At the HSE06 level, a platinum atom occupying an aluminum lattice site (Pt_Al) in aluminum nitride (AlN) (charge +2, spin 1/2, about Cs symmetry, nucleus: N with 3 Al at 1.90 to 1.95 Å and 1 Pt at 1.97 Å, 1.97 Å from the atom with the most spin, mean of 2 alike) shows a nitrogen-14 hyperfine interaction tensor eigenvalue closest to zero of -0.83 MHz, a nitrogen-14 hyperfine interaction tensor eigenvalue with the middle absolute value of 1.20 MHz, a largest-magnitude principal value of the ¹⁴N hyperfine tensor of 33.0 MHz and a core-polarization contribution to the ¹⁴N isotropic hyperfine coupling constant of -9.95 MHz.
According to HSE06, Mo on Ga's site in wurtzite GaN (P63mc) (charge +1, spin 1, about C3v symmetry, nucleus: N with 4 Ga at 1.93 to 1.96 Å, 4.49 Å from the atom with the most spin, mean of 6 alike) has a nitrogen-14 hyperfine interaction tensor eigenvalue closest to zero of 0.35 MHz, a nitrogen-14 hyperfine interaction tensor eigenvalue with the middle absolute value of 0.38 MHz, a largest-magnitude principal value of the ¹⁴N hyperfine tensor of 0.67 MHz and a core-polarization contribution to the ¹⁴N isotropic hyperfine coupling constant of -0.05 MHz.
According to HSE06, a nickel atom occupying a boron lattice site (Ni_B) in boron nitride (BN) (F-43m, no. 216) (charge +1, spin 1, about Cs symmetry, nucleus: N with 4 B at 1.55 to 1.57 Å, 3.97 Å from the atom with the most spin, mean of 2 alike) has a nitrogen-14 hyperfine interaction tensor eigenvalue closest to zero of 1.48 MHz, a nitrogen-14 hyperfine interaction tensor eigenvalue with the middle absolute value of 1.53 MHz, a largest-magnitude principal value of the ¹⁴N hyperfine tensor of 3.59 MHz and a core-polarization contribution to the ¹⁴N isotropic hyperfine coupling constant of -0.55 MHz.
At the HSE06 level, Si on N's site next to Si on N's site in beta-Si3N4 (P63/m) (charge +1, spin 1/2, on the N site with 3 Si at a mean 1.73 Å and the N site with 3 Si at a mean 1.73 Å, about C3 symmetry, nucleus: N with 3 Si at 1.78 Å, 2.94 Å from the atom with the most spin) (remark: this charge is never the stable one) shows a nitrogen-14 hyperfine interaction tensor eigenvalue closest to zero of 3.74 MHz, a nitrogen-14 hyperfine interaction tensor eigenvalue with the middle absolute value of 3.74 MHz, a largest-magnitude principal value of the ¹⁴N hyperfine tensor of 12.5 MHz and a core-polarization contribution to the ¹⁴N isotropic hyperfine coupling constant of -2.82 MHz.
According to HSE06, Al on Hf's site next to N on O's site in HfZrO4 (Pc) (polar orthorhombic phase, Hf and Zr in alternate (001) planes, charge -1, spin 1/2, on the O site with 2 Hf and 1 Zr at a mean 2.11 Å, about C1 symmetry, nucleus: N with 1 Al at 1.97 Å, 1 Hf at 2.23 Å and 1 Zr at 2.25 Å, part of the defect and with the most spin) (remark: this charge is never the stable one) has a nitrogen-14 hyperfine interaction tensor eigenvalue closest to zero of -15.0 MHz, a nitrogen-14 hyperfine interaction tensor eigenvalue with the middle absolute value of -15.9 MHz, a largest-magnitude principal value of the ¹⁴N hyperfine tensor of 97.8 MHz and a core-polarization contribution to the ¹⁴N isotropic hyperfine coupling constant of -38.5 MHz.
According to HSE06, the complex formed by a nitrogen atom occupying an oxygen lattice site and a nitrogen atom occupying an oxygen lattice site (N_O–N_O) in magnesia (MgO) (charge -1, spin 1/2, about D2h symmetry, nucleus: N with 6 Mg at 2.09 to 2.12 Å, part of the defect and with the most spin, mean of 2 alike) has a nitrogen-14 hyperfine interaction tensor eigenvalue closest to zero of -5.12 MHz, a nitrogen-14 hyperfine interaction tensor eigenvalue with the middle absolute value of -5.34 MHz, a largest-magnitude principal value of the ¹⁴N hyperfine tensor of 59.4 MHz and a core-polarization contribution to the ¹⁴N isotropic hyperfine coupling constant of -21.5 MHz.
According to HSE06, the complex formed by a sulfur atom occupying a carbon lattice site and nitrogen at an interstitial site (S_C–N_i) in 4H-silicon carbide (4H polytype, charge 0, spin 1/2, on the hexagonal site of C, about C1 symmetry, nucleus: N with 1 S at 1.59 Å and 2 Si at 1.71 to 1.73 Å, part of the defect, 3.07 Å from the atom with the most spin) (remark: this charge is never the stable one) has a nitrogen-14 hyperfine interaction tensor eigenvalue closest to zero of 0.47 MHz, a nitrogen-14 hyperfine interaction tensor eigenvalue with the middle absolute value of 0.48 MHz, a largest-magnitude principal value of the ¹⁴N hyperfine tensor of 0.70 MHz and a core-polarization contribution to the ¹⁴N isotropic hyperfine coupling constant of 0.10 MHz.
At the HSE06 level, N on O's site next to N on O's site in HfO2 (Pca21) (charge +1, spin 1/2, on the O site with 3 Hf at a mean 2.10 Å and the O site with 3 Hf at a mean 2.10 Å, about C1 symmetry, nucleus: N with 1 N at 1.37 Å and 2 Hf at 2.05 to 2.16 Å, part of the defect and with the most spin) (remark: the electron may be partly the host's own) shows a nitrogen-14 hyperfine interaction tensor eigenvalue closest to zero of -7.15 MHz, a nitrogen-14 hyperfine interaction tensor eigenvalue with the middle absolute value of -8.61 MHz, a largest-magnitude principal value of the ¹⁴N hyperfine tensor of 78.2 MHz and a core-polarization contribution to the ¹⁴N isotropic hyperfine coupling constant of -28.7 MHz.